Simulation summary

KNaHfF6 (space group P312)
functional: HSE
remark: without LO-TO splitting
maximum zone-center phonon frequency (no LO-TO splitting): 582 1/cm

YFe2Ga2C (space group P4/mmm), -3% biaxial strain in the (001) plane
functional: r²SCAN
remark: without LO-TO splitting
maximum zone-center phonon frequency (no LO-TO splitting): 650 1/cm

tetragonal ordered Mg0.5Cd0.25Hg0.25Se (space group No. 82)
functional: SevenNet-0 (machine-learned potential)
remark: without LO-TO splitting
maximum zone-center phonon frequency (no LO-TO splitting): 260 1/cm

tetragonal KBiTi2O6 (space group No. 99)
functional: GGA-PBEsol
remark: without LO-TO splitting
maximum zone-center phonon frequency (no LO-TO splitting): 760 1/cm

Mn2Fe2PdPt (space group P2/m), on the lattice of Mn2Fe2PdNi
functional: MACE-MPA-0 (machine-learned potential)
remark: without LO-TO splitting
maximum zone-center phonon frequency (no LO-TO splitting): 295 1/cm

rhombohedral BaIrBr6 (space group No. 166)
functional: DFT-LDA
remark: without LO-TO splitting
maximum zone-center phonon frequency (no LO-TO splitting): 243 1/cm

La2O2BrI (space group P4mm)
functional: r2SCAN+D3(BJ)
remark: without LO-TO splitting
maximum zone-center phonon frequency (no LO-TO splitting): 462 1/cm

tetragonal NaMg2AlS4 (space group No. 121)
functional: GGA-PBEsol
remark: without LO-TO splitting
maximum zone-center phonon frequency (no LO-TO splitting): 438 1/cm